Simulation summary

| formula | symmetry | method | result |
|---|---|---|---|
| K₂PbPuSe₄ | P2/m | r2SCAN+rVV10 shifted to the HSE06 gap | calculated absorption onset energy minus bandgap 0.34 eV; direct absorption edge (α = 10 μm⁻¹) 1.78 eV; linear absorption coefficient (direct transitions, 589 nm) 6.9 per μm; theoretical maximum power conversion efficiency of a 0.5 μm thick solar cell from direct absorption 18.0 % |
| Pd₁₂CuZn₃ | P4/mmm | r2SCAN | formation enthalpy -0.26 eV/atom |